Simulation summary

Crystal & Space group & Theory & Result \\
\hline
AuIrTi & Cmcm & DFT (r2SCAN) & volume 16 Å³ per atom \\
C11H17N5O5 & C2 & r²SCAN+rVV10 & electron density of states mass 9.5 m_e; effective density of conduction states at 300 K 7.3e+20 per cm³; distance to the next conduction band 0.12 eV; hole mass 8.1 m_e; hole density of states mass 6.9 m_e; effective density of valence states at 300 K 4.6e+20 per cm³ \\